First-principles data

amorphous InGaZnO4, O atom (bonded to 2 In and 2 Zn; 2.69 Å from the defect) at an O vacancy (charge +2; the missing O was bonded to 1 In and 2 Ga; nearest metals Ga at 1.9 Å, Ga at 2.2 Å, In at 2.3 Å, Zn at 2.8 Å and Zn at 2.9 Å) / r²SCAN (remark: such values missed their lab check; a learned potential made the glass) / ¹⁷O quadrupolar coupling constant C_Q: -2.98 MHz / electric field gradient asymmetry parameter: 0.34